Relaxed structures from a DFT study of interstitial Ta in GaAs (F-43m)

They can include metastable forms and reference structures, such as a clean host or a free molecule. Learned potentials proposed many of the starting structures, and made any amorphous part.

A periodic cell (As128Ga128Ta, charge +2, net moment 3 μB), relaxed in DD-r2SCAN (8.6% exact exchange):
257
Lattice="-11.3151 11.3151 11.3151 11.3151 -11.3151 11.3151 11.3151 11.3151 -11.3151" pbc="T T T"
Ga 11.314 11.313 -11.314
As 12.728 9.9 -9.9
Ga 11.312 8.487 -8.486
Ga 8.488 11.315 -8.486
As 7.074 7.076 -7.069
As 12.727 7.075 -7.07
As 9.9 9.901 -7.072
As 7.073 12.727 -7.07
Ga 11.313 5.668 -5.656
Ga 8.486 8.491 -5.656
Ga 5.657 11.315 -5.654
Ga 11.314 11.311 -5.656
Ga 8.487 14.134 -5.655
As 7.074 4.25 -4.245
As 12.726 4.25 -4.241
As 4.242 7.073 -4.244
As 9.9 7.077 -4.243
As 7.071 9.901 -4.243
As 4.242 12.729 -4.241
As 9.9 12.725 -4.243
As 7.074 15.552 -4.241
Ga 5.621 2.865 -2.853
Ga 11.341 2.841 -2.801
Ga 16.98 2.832 -2.822
Ga 8.487 5.668 -2.83
Ga 14.146 5.665 -2.822
Ga 5.657 8.487 -2.831
Ga 11.314 8.491 -2.829
Ga 2.828 11.313 -2.829
Ga 8.486 11.311 -2.829
Ga 5.654 14.136 -2.822
Ga 2.82 16.97 -2.822
As 12.745 1.43 -1.398
As 15.562 4.248 -1.415
As 4.23 4.256 -1.41
As 9.902 4.25 -1.416
As 7.073 7.075 -1.415
As 12.726 7.076 -1.416
As 4.243 9.9 -1.415
As 9.9 9.901 -1.413
As 7.074 12.726 -1.416
As 4.238 15.554 -1.415
As 6.992 1.494 -1.334
Ga 5.621 -0.024 0.037
Ga 11.341 0.027 0.012
Ga 16.98 0.006 0.004
Ga 2.824 2.824 -0.004
Ga 14.163 2.849 0.02
Ga 8.51 2.865 0.036
Ga 0.006 5.654 -0.007
Ga 5.662 5.662 -0.004
Ga 11.321 5.666 0.004
Ga 2.831 8.48 -0.007
Ga 8.488 8.487 0.001
Ga 5.664 11.309 -0.006
Ga 11.312 11.315 0.001
Ga 2.823 14.139 -0.003
Ga 8.479 14.136 0.004
Ga 5.637 16.953 0.02
Ga 2.82 19.795 0.004
As 7.074 -1.416 1.422
As 12.726 -1.412 1.422
As 18.387 -1.413 1.415
As -1.414 1.413 1.415
As 4.23 1.418 1.428
As 9.902 1.412 1.422
As 15.562 1.414 1.419
As 1.413 4.239 1.411
As 12.728 4.248 1.419
As 18.383 4.231 1.402
As 7.068 4.256 1.427
As 4.247 7.073 1.411
As 9.901 7.073 1.415
As 15.545 7.069 1.402
As 1.411 9.899 1.408
As 7.072 9.9 1.415
As 4.255 12.733 1.402
As 9.899 12.729 1.415
As 1.417 15.571 1.402
As 7.072 15.554 1.419
As -1.416 18.388 1.415
As 4.238 18.388 1.419
Ga 5.654 -2.835 2.837
Ga 11.313 -2.827 2.84
Ga 16.979 -2.822 2.836
Ga 2.821 -0.006 2.836
Ga 8.487 -0.001 2.84
Ga 14.147 0.006 2.837
Ga 0.006 2.821 2.826
Ga 5.662 2.824 2.833
Ga 11.321 2.832 2.837
Ga 16.977 2.825 2.834
Ga 2.848 5.638 2.81
Ga 8.492 5.665 2.836
Ga 14.139 5.663 2.834
Ga 0.026 8.46 2.817
Ga 5.664 8.48 2.826
Ga 11.314 8.489 2.829
Ga 2.864 11.291 2.793
Ga 8.486 11.313 2.829
Ga 5.661 14.139 2.834
Ga -0.025 14.18 2.793
Ga 2.823 16.977 2.834
As 7.074 -4.24 4.247
As 12.727 -4.241 4.246
As 4.242 -1.415 4.245
As 9.9 -1.414 4.248
As 15.558 -1.413 4.245
As 1.411 1.411 4.246
As 7.073 1.413 4.246
As 12.726 1.412 4.247
As -1.413 4.237 4.246
As 4.247 4.239 4.244
As 9.901 4.243 4.245
As 15.545 4.231 4.24
As 1.429 7.056 4.228
As 7.075 7.075 4.246
As 12.726 7.074 4.245
As -1.415 9.901 4.229
As 4.249 9.899 4.246
As 9.9 9.901 4.243
As 7.074 12.728 4.245
As 1.493 12.809 4.164
As -1.417 15.565 4.246
As 4.255 15.571 4.24
Ga -2.956 8.361 5.532
Ga 0.125 11.441 5.532
Ga 0.026 5.646 5.631
Ga 2.84 8.46 5.631
Ga -2.856 14.156 5.631
Ga 5.664 -5.65 5.665
Ga 11.312 -5.658 5.658
Ga 16.969 -5.65 5.652
Ga 2.828 -2.828 5.661
Ga 8.486 -2.828 5.662
Ga 14.144 -2.826 5.658
Ga 5.657 -0.002 5.658
Ga 11.314 0 5.662
Ga 2.831 2.821 5.652
Ga 8.488 2.829 5.658
Ga 14.136 2.822 5.664
Ga 16.936 5.622 5.683
Ga 5.664 5.654 5.652
Ga 11.314 5.657 5.66
Ga 8.49 8.487 5.659
Ga 14.133 8.488 5.66
Ga 5.667 11.314 5.66
Ga 11.31 11.315 5.659
Ga 2.864 14.18 5.683
As 7.072 -7.072 7.074
As 12.728 -7.072 7.071
As 4.243 -4.242 7.074
As 9.9 -4.244 7.073
As 1.414 -1.414 7.072
As 7.071 -1.414 7.072
As 12.729 -1.414 7.072
As 4.243 1.413 7.071
As 9.9 1.415 7.072
As 1.411 4.236 7.071
As 7.072 4.243 7.071
As 12.728 4.243 7.074
As -1.415 7.058 7.073
As 4.249 7.074 7.07
As 9.9 7.071 7.072
As 15.551 7.075 7.074
As -4.258 9.901 7.073
Ta -1.415 9.901 7.072
As 1.428 9.901 7.073
As 7.076 9.901 7.072
As 12.724 9.901 7.073
As -1.415 12.744 7.072
As 4.249 12.727 7.074
Ga 11.314 -8.486 8.484
Ga 8.488 -5.658 8.487
Ga 14.136 -5.65 8.48
Ga 5.657 -2.826 8.487
Ga 11.314 -2.828 8.483
Ga 2.828 0 8.484
Ga 8.486 0 8.482
Ga -0.002 2.818 8.485
Ga 5.664 2.822 8.48
Ga 11.312 2.829 8.486
Ga -2.856 5.646 8.514
Ga 2.864 5.622 8.462
Ga 8.486 5.657 8.484
Ga -5.67 8.46 8.514
Ga 5.667 8.488 8.485
Ga 11.31 8.487 8.486
Ga 2.84 11.342 8.514
Ga 8.49 11.315 8.486
Ga 0.125 8.361 8.613
Ga -2.955 11.442 8.612
As 12.726 -9.902 9.9
As 9.901 -7.072 9.9
As 7.073 -4.241 9.899
As 12.726 -4.24 9.898
As 4.242 -1.413 9.9
As 9.9 -1.414 9.897
As 1.412 1.412 9.9
As 7.074 1.412 9.897
As 12.727 1.413 9.898
As -1.417 4.237 9.899
As 4.255 4.23 9.905
As 9.899 4.243 9.9
As -4.26 7.056 9.917
As 7.074 7.074 9.9
As 12.725 7.075 9.899
As -7.079 9.899 9.899
As -1.415 9.901 9.915
As 4.249 9.903 9.899
As 9.9 9.901 9.902
As 7.075 12.727 9.899
As 1.493 6.992 9.981
Ga 8.492 -8.493 11.309
Ga 5.662 -5.652 11.312
Ga 2.821 -2.822 11.309
Ga 8.487 -2.827 11.305
Ga 5.653 0.006 11.308
Ga 11.313 -0.001 11.305
Ga 2.823 2.825 11.311
Ga 8.479 2.832 11.308
Ga 5.661 5.663 11.311
Ga 11.308 5.665 11.309
Ga -2.856 8.46 11.327
Ga 8.486 8.489 11.316
Ga -0.025 5.622 11.352
Ga 2.864 8.511 11.352
As 9.902 -4.241 12.723
As 1.413 -1.413 12.73
As 7.073 -1.412 12.723
As 4.238 1.414 12.726
As 9.898 1.412 12.723
As 1.417 4.231 12.743
As 7.072 4.248 12.726
As -1.417 7.074 12.737
As 4.255 7.069 12.743
Ga 8.51 -5.693 14.109
Ga 5.621 -2.804 14.109
Ga 2.82 0.007 14.141
Ga 8.459 0.027 14.132
Ga 5.637 2.848 14.125
Ga 2.823 5.663 14.148
Ga 8.479 5.665 14.141
Ga -0.007 2.822 14.151
Ga -2.836 5.654 14.152
As 6.992 -4.322 15.479
As 7.055 1.43 15.543
As 4.235 -1.412 15.561
As 1.41 1.412 15.561
As -1.416 4.243 15.56
As 4.238 4.248 15.559
Ga 5.645 0.027 16.946
Ga -2.829 2.829 16.976
Ga 2.82 2.832 16.967
As -1.415 1.415 18.388
As 4.236 1.412 18.386
Ga 2.817 -0.001 19.801

A periodic cell (As128Ga128Ta, charge +1, net moment 2 μB), relaxed in DD-r2SCAN (8.6% exact exchange):
257
Lattice="-11.3151 11.3151 11.3151 11.3151 -11.3151 11.3151 11.3151 11.3151 -11.3151" pbc="T T T"
Ga 11.298 8.456 -8.456
As 7.072 7.068 -7.069
As 12.732 7.059 -7.059
As 9.896 9.907 -7.074
As 7.077 12.725 -7.074
Ga 5.661 5.655 -5.654
Ga 11.309 5.65 -5.65
Ga 8.482 8.487 -5.657
Ga 5.658 11.312 -5.657
As 7.071 4.24 -4.241
As 12.725 4.242 -4.24
As 4.258 7.088 -4.246
As 9.897 7.073 -4.244
As 7.077 9.906 -4.243
As 4.243 12.726 -4.244
Ga 5.659 2.827 -2.828
Ga 11.311 2.827 -2.828
Ga 16.948 2.862 -2.848
Ga 2.866 5.696 -2.804
Ga 8.484 5.658 -2.828
Ga 14.129 5.667 -2.831
Ga 5.667 8.496 -2.826
Ga 11.308 8.489 -2.83
Ga 2.828 11.313 -2.828
Ga 8.489 11.318 -2.828
Ga 5.66 14.138 -2.83
Ga 2.838 16.959 -2.831
As 7.071 1.416 -1.412
As 12.726 1.415 -1.414
As 18.299 1.462 -1.367
As 4.243 4.237 -1.409
As 9.898 4.243 -1.415
As 15.54 4.254 -1.416
As 1.407 7.072 -1.409
As 7.07 7.071 -1.413
As 12.721 7.078 -1.415
As 4.241 9.899 -1.413
As 9.897 9.901 -1.415
As 1.413 12.728 -1.415
As 7.072 12.727 -1.415
As 4.248 15.55 -1.415
As 1.424 18.369 -1.416
Ga 5.659 0.001 -0.001
Ga 11.311 0 -0.001
Ga 16.948 -0.019 0.033
Ga 2.814 2.837 0.008
Ga 8.487 2.83 0.001
Ga 14.135 2.829 0.001
Ga 0.007 5.643 0.008
Ga 5.659 5.657 0.006
Ga 11.312 5.657 -0.003
Ga 2.828 8.488 0.006
Ga 8.485 8.485 -0.001
Ga 0 11.316 0.001
Ga 5.656 11.315 -0.001
Ga 2.828 14.141 -0.003
Ga 0 16.965 0.001
Ga 19.629 2.925 0.096
Ga 0.095 22.458 0.096
As 7.071 -1.413 1.412
As 12.725 -1.411 1.413
As 4.243 1.42 1.408
As 9.898 1.413 1.414
As 15.54 1.413 1.425
As 21.212 1.412 1.384
As 7.074 4.245 1.416
As 12.724 4.242 1.414
As 1.422 4.251 1.423
As -1.409 7.072 1.408
As 4.246 7.075 1.416
As 9.9 7.071 1.412
As 1.415 9.904 1.416
As 7.072 9.901 1.413
As -1.416 12.728 1.414
As 4.241 12.729 1.412
As 1.413 15.554 1.414
As -1.416 18.369 1.425
As 1.497 -1.48 1.498
Ga 5.661 -2.826 2.826
Ga 11.309 -2.822 2.822
Ga 16.958 -2.843 2.842
Ga 8.484 0 2.829
Ga 14.129 -0.002 2.839
Ga 19.789 -0.012 2.813
Ga 0.007 2.837 2.815
Ga 5.659 2.834 2.829
Ga 11.312 2.826 2.828
Ga 2.839 5.668 2.84
Ga 8.49 5.657 2.828
Ga 14.139 5.654 2.826
Ga 0.005 8.488 2.829
Ga 5.661 8.491 2.829
Ga 11.319 8.482 2.82
Ga -2.829 11.313 2.829
Ga 2.827 11.319 2.828
Ga 8.487 11.316 2.822
Ga -0.004 14.141 2.828
Ga 5.653 14.148 2.82
Ga -2.832 16.959 2.839
Ga 2.825 16.968 2.826
Ga 2.866 0.024 2.867
Ga 16.942 2.812 2.859
Ga -2.805 5.696 2.867
As 7.072 -4.241 4.24
As 12.732 -4.23 4.231
As 9.897 -1.416 4.244
As 15.554 -1.414 4.246
As 1.407 1.42 4.244
As 7.07 1.415 4.242
As 12.721 1.413 4.249
As -1.409 4.237 4.244
As 4.246 4.245 4.246
As 9.9 4.24 4.242
As 1.415 7.075 4.246
As 7.072 7.07 4.242
As 12.727 7.068 4.24
As -1.414 9.899 4.242
As 4.241 9.902 4.242
As 9.906 9.902 4.233
As -4.245 12.726 4.244
As 1.411 12.729 4.242
As 7.072 12.736 4.233
As -1.416 15.55 4.249
As 4.239 15.556 4.24
As 4.258 -1.417 4.259
As 15.545 4.246 4.256
As -4.246 7.088 4.259
Ga 5.643 -5.645 5.644
Ga 11.298 -5.627 5.627
Ga 8.513 8.468 5.64
Ga 5.639 11.342 5.64
Ga 2.826 -2.826 5.662
Ga 8.482 -2.829 5.659
Ga 14.141 -2.825 5.661
Ga -0.002 0.001 5.66
Ga 5.667 0.003 5.668
Ga 11.308 -0.002 5.66
Ga -2.828 2.827 5.66
Ga 2.828 2.834 5.66
Ga 8.485 2.828 5.657
Ga 14.136 2.823 5.665
Ga 11.319 5.648 5.654
Ga -5.655 5.655 5.662
Ga 0.005 5.657 5.66
Ga 5.661 5.657 5.662
Ga -2.827 8.496 5.668
Ga 2.828 8.491 5.662
Ga -5.658 11.312 5.659
Ga -0.002 11.315 5.657
Ga -2.831 14.138 5.66
Ga 2.819 14.148 5.654
As 12.812 -6.989 7.006
As 7.03 9.86 7.031
As 4.239 -4.241 7.073
As 9.896 -4.246 7.078
As 1.411 -1.413 7.072
As 7.077 -1.414 7.078
As 12.726 -1.415 7.074
As -1.413 1.416 7.072
As 4.241 1.415 7.07
As 9.897 1.414 7.073
As -4.242 4.24 7.072
As 1.415 4.245 7.075
As 7.072 4.241 7.073
As 12.727 4.239 7.075
As -7.07 7.068 7.073
As -1.414 7.07 7.07
As 4.241 7.07 7.073
As 9.906 7.062 7.073
As -4.244 9.906 7.078
As 1.412 9.901 7.073
As 12.738 9.886 7.058
As -7.075 12.725 7.078
As -1.415 12.727 7.073
As 4.232 12.736 7.073
As 7.057 15.567 7.058
Ga 8.404 11.233 8.405
Ga 8.474 -5.673 8.475
Ga 5.658 -2.829 8.483
Ga 11.313 -2.827 8.487
Ga 2.828 0 8.485
Ga 8.489 0.001 8.49
Ga 0 2.83 8.487
Ga 5.656 2.828 8.486
Ga 11.313 2.825 8.487
Ga -2.829 5.658 8.485
Ga 2.827 5.657 8.491
Ga 8.487 5.65 8.488
Ga -5.658 8.487 8.483
Ga -0.002 8.485 8.486
Ga 5.639 8.468 8.513
Ga 11.348 8.463 8.467
Ga -2.829 11.318 8.49
Ga 2.821 11.316 8.488
As 9.897 -7.102 9.898
As 7.077 -4.246 9.897
As 4.243 -1.416 9.897
As 9.902 -1.414 9.903
As 1.413 1.413 9.899
As 7.072 1.414 9.898
As -1.416 4.243 9.899
As 4.241 4.24 9.9
As 9.9 4.24 9.901
As -4.245 7.073 9.897
As 1.411 7.071 9.9
As 7.072 7.062 9.907
As 9.948 9.813 9.948
As -7.075 9.907 9.897
As -1.415 9.901 9.898
As 4.232 9.902 9.907
Ta 9.86 12.69 9.861
Ga 5.627 -5.627 11.298
Ga 2.821 -2.822 11.31
Ga 8.487 -2.827 11.314
Ga -0.002 0 11.312
Ga 5.66 -0.002 11.309
Ga -2.829 2.827 11.312
Ga 2.828 2.826 11.313
Ga 8.486 2.825 11.314
Ga 5.653 5.648 11.319
Ga -5.651 5.65 11.31
Ga -0.004 5.657 11.313
Ga -8.457 8.456 11.298
Ga -2.831 8.489 11.309
Ga 2.819 8.482 11.32
Ga 8.467 8.463 11.348
As 4.23 -4.23 12.733
As 1.412 -1.411 12.726
As 7.073 -1.415 12.727
As -1.415 1.415 12.726
As 4.248 1.413 12.722
As -4.241 4.242 12.726
As 1.413 4.242 12.725
As 7.074 4.239 12.728
As -7.06 7.059 12.733
As -1.416 7.078 12.722
As 4.239 7.068 12.728
As 7.057 9.887 12.739
As 7.006 -6.989 12.813
Ga 5.66 -2.825 14.141
Ga 2.838 -0.002 14.13
Ga 0 2.829 14.136
Ga 5.664 2.823 14.137
Ga -2.832 5.667 14.13
Ga 2.825 5.654 14.14
As 1.424 1.413 15.541
As 4.255 4.246 15.546
As -1.416 4.254 15.541
As 4.245 -1.414 15.555
Ga 0.032 -0.019 16.949
Ga 2.858 2.812 16.943
Ga -2.849 2.862 16.949
Ga 2.841 -2.843 16.959
As -1.368 1.462 18.3
Ga 0.096 2.925 19.63
Ga 2.813 -0.012 19.79
As 1.383 1.411 21.213

A periodic cell (As128Ga128Ta, net moment 1 μB), relaxed in DD-r2SCAN (8.6% exact exchange):
257
Lattice="-11.3151 11.3151 11.3151 11.3151 -11.3151 11.3151 11.3151 11.3151 -11.3151" pbc="T T T"
Ga 11.312 11.315 -11.314
Ga 11.31 8.488 -8.487
As 12.725 7.075 -7.074
As 9.895 9.903 -7.074
Ga 11.313 5.66 -5.659
Ga 8.484 8.489 -5.66
Ga 11.31 11.316 -5.659
Ga 5.671 11.339 -5.643
As 7.067 4.245 -4.246
As 12.725 4.245 -4.245
As 4.241 7.07 -4.241
As 9.897 7.075 -4.245
As 7.072 9.903 -4.241
As 12.725 9.903 -4.245
As 4.252 12.737 -4.224
As 9.895 12.731 -4.246
Ga 14.131 5.699 -2.87
Ga 11.324 2.838 -2.803
Ga 8.479 5.663 -2.834
Ga 5.654 8.49 -2.829
Ga 11.313 8.488 -2.831
Ga 2.829 11.315 -2.825
Ga 8.487 11.316 -2.827
Ga 5.667 14.147 -2.814
Ga 2.831 16.983 -2.814
As 15.662 4.348 -1.518
As 1.413 1.411 -1.413
As 7.052 1.422 -1.423
As 12.78 1.465 -1.393
As 4.236 4.246 -1.417
As 9.89 4.248 -1.419
As 1.412 7.067 -1.406
As 7.067 7.075 -1.416
As 12.725 7.075 -1.416
As 4.241 9.9 -1.411
As 9.901 9.901 -1.415
As 1.417 12.733 -1.412
As 7.076 12.728 -1.407
As 4.246 15.561 -1.408
As 1.412 18.392 -1.407
Ga 14.295 2.981 -0.152
Ga 5.653 0 0
Ga 16.947 0.009 -0.009
Ga 2.826 2.831 -0.002
Ga 8.457 2.85 -0.021
Ga 19.798 2.83 -0.001
Ga 11.323 5.632 -0.009
Ga -0.002 5.655 0.006
Ga 5.643 5.667 -0.003
Ga 2.824 8.489 0.003
Ga 8.49 8.483 -0.003
Ga 14.144 8.483 -0.001
Ga 0.004 11.32 0.003
Ga 5.658 11.312 0.003
Ga 11.314 11.313 0.002
Ga 2.83 14.146 0.003
Ga -0.003 16.974 0.003
As 1.411 -1.412 1.416
As 18.379 -1.402 1.403
As 4.241 1.418 1.412
As 9.783 1.413 1.416
Ta 12.719 1.404 1.425
As 21.212 1.415 1.414
As 15.536 1.465 1.364
As 1.413 4.242 1.418
As 12.78 4.222 1.364
As 7.053 4.253 1.408
As -1.413 7.075 1.419
As 4.235 7.077 1.417
As 9.912 7.065 1.403
As 1.412 9.903 1.418
As 7.074 9.896 1.413
As 12.729 9.897 1.414
As -1.413 12.728 1.418
As 4.241 12.726 1.416
As 1.411 15.557 1.416
As 7.066 15.551 1.416
As 4.235 18.382 1.416
Ga 2.826 0.005 2.824
Ga 19.795 0.002 2.827
Ga -0.003 2.828 2.829
Ga 5.653 2.83 2.829
Ga 16.947 2.838 2.82
Ga 14.152 5.632 2.82
Ga -2.828 5.66 2.831
Ga 2.826 5.659 2.832
Ga 8.472 5.672 2.805
Ga 0.001 8.488 2.833
Ga 5.655 8.488 2.828
Ga 11.316 8.48 2.827
Ga -2.828 11.316 2.833
Ga 2.827 11.315 2.832
Ga 8.487 11.311 2.828
Ga -0.001 14.143 2.832
Ga 5.654 14.138 2.831
Ga -2.828 16.971 2.828
Ga 2.822 16.97 2.831
Ga 11.291 -2.853 2.853
Ga 14.136 -0.108 2.937
Ga 8.462 -0.024 2.853
Ga 11.207 2.822 2.937
As 4.24 -1.407 4.236
As 1.411 1.413 4.241
As 18.379 1.426 4.231
As -1.414 4.244 4.243
As 4.24 4.242 4.244
As -4.241 7.075 4.246
As 1.415 7.075 4.248
As 7.07 7.073 4.241
As 12.741 7.065 4.231
As -1.412 9.903 4.248
As 4.244 9.901 4.243
As 9.903 9.896 4.241
As -4.241 12.731 4.248
As 1.414 12.73 4.247
As 7.074 12.726 4.241
As -1.415 15.559 4.243
As 4.241 15.556 4.243
As -4.243 18.385 4.241
As 9.89 -1.425 4.254
As 15.598 -1.444 4.273
As 7.056 1.41 4.251
As 15.562 4.248 4.254
As 9.87 4.283 4.273
As 12.727 1.413 4.36
Ga 2.824 -2.815 5.644
Ga 8.477 -2.838 5.667
Ga 14.127 -2.84 5.669
Ga 5.645 0 5.665
Ga 11.291 -0.024 5.682
Ga -2.833 2.832 5.654
Ga 2.825 2.824 5.655
Ga 8.475 2.813 5.669
Ga 14.164 2.85 5.686
Ga -5.653 5.663 5.665
Ga 0 5.656 5.657
Ga 5.657 5.654 5.655
Ga 11.339 5.672 5.672
Ga -2.827 8.489 5.659
Ga 2.832 8.49 5.661
Ga 8.488 8.485 5.655
Ga 0.001 11.317 5.664
Ga 5.66 11.313 5.656
Ga 11.316 11.311 5.656
Ga -2.825 14.147 5.661
Ga 2.829 14.145 5.661
As 4.248 -4.22 7.049
As 9.904 -4.245 7.074
As 7.069 -1.411 7.074
As 12.724 -1.422 7.087
As 4.235 1.413 7.077
As 9.892 1.41 7.087
As -4.241 4.245 7.077
As 1.412 4.236 7.067
As 7.069 4.241 7.074
As 12.736 4.253 7.091
As -7.071 7.075 7.077
As -1.413 7.07 7.071
As 4.244 7.068 7.07
As 9.902 7.073 7.074
As -4.245 9.903 7.071
As 1.425 9.913 7.079
As 7.074 9.898 7.07
As 12.73 9.896 7.069
As -1.403 12.741 7.079
As 4.244 12.725 7.07
As 9.902 12.726 7.07
Ga 5.698 14.131 8.445
Ga 8.493 -5.658 8.487
Ga 14.137 -5.658 8.487
Ga 5.657 -2.822 8.487
Ga 11.315 -2.836 8.498
Ga 2.823 -0.002 8.489
Ga 8.478 0 8.498
Ga -0.003 2.826 8.486
Ga 5.656 2.823 8.487
Ga 11.315 2.83 8.49
Ga 2.831 5.643 8.477
Ga -2.826 5.658 8.49
Ga 8.489 5.654 8.486
Ga -5.658 8.49 8.49
Ga 0.024 8.472 8.472
Ga 5.662 8.479 8.481
Ga 11.316 8.488 8.488
Ga -2.843 11.339 8.472
Ga 2.837 11.324 8.512
Ga 8.488 11.313 8.484
Ga -5.672 14.147 8.477
As 9.9 -7.074 9.903
As 7.094 -4.22 9.896
As 4.241 -1.414 9.903
As 9.907 -1.407 9.904
As 1.41 1.413 9.902
As 7.066 1.413 9.909
As -1.415 4.24 9.903
As 4.246 4.237 9.898
As 9.9 4.242 9.904
As -4.246 7.07 9.903
As 1.421 7.053 9.892
As 7.074 7.068 9.9
As -7.075 9.9 9.903
As -1.445 9.871 9.861
As 4.247 9.89 9.896
As 9.901 9.901 9.9
As 7.074 12.725 9.899
Ga 5.698 -5.616 11.328
Ga 8.5 -2.815 11.32
Ga 5.654 -0.002 11.321
Ga -2.827 2.826 11.32
Ga 2.83 2.826 11.313
Ga 8.488 2.824 11.318
Ga 5.667 5.643 11.312
Ga -5.659 5.657 11.321
Ga 0 5.654 11.315
Ga -8.49 8.489 11.32
Ga -2.84 8.475 11.331
Ga 2.849 8.458 11.294
Ga 8.482 8.49 11.312
Ga -0.108 11.207 11.322
As 7.074 -7.07 12.734
As 4.244 -4.24 12.734
As 7.074 -1.412 12.734
As -1.413 1.412 12.731
As 4.241 1.413 12.733
As 1.417 4.242 12.727
As 7.076 4.236 12.732
As -1.423 7.057 12.734
As 4.252 7.053 12.723
As 9.895 7.075 12.729
As 1.412 9.784 12.731
As -4.259 9.893 12.734
Ga 5.66 -2.827 14.146
Ga 2.827 -0.002 14.144
Ga 0.004 2.826 14.139
Ga 5.658 2.826 14.147
Ga -2.837 5.646 14.144
Ga 2.829 5.654 14.144
Ga -5.67 8.479 14.144
Ga 5.671 8.472 14.12
As 4.244 -1.414 15.558
As 1.412 1.412 15.556
As -1.408 4.24 15.551
As 4.241 4.24 15.559
As -4.246 7.07 15.555
As 1.409 7.057 15.567
Ga 2.832 -2.832 16.969
Ga 5.655 0.001 16.972
Ga -2.815 2.824 16.959
Ga 2.824 2.826 16.97
Ga 0 5.646 16.98
Ga -5.658 5.658 16.966
Ga 5.654 5.658 16.97
As 4.235 1.412 18.382
As -4.221 4.248 18.364
As 1.412 4.236 18.392
Ga 2.826 -0.003 19.801
Ga -0.002 2.823 19.805
